Computed values

We ran PBEsol on Si: the Si(001) surface with 1 As, 2 B and 1 H added, structure fe3bf6 and found that its E − E_start is 0.19 eV.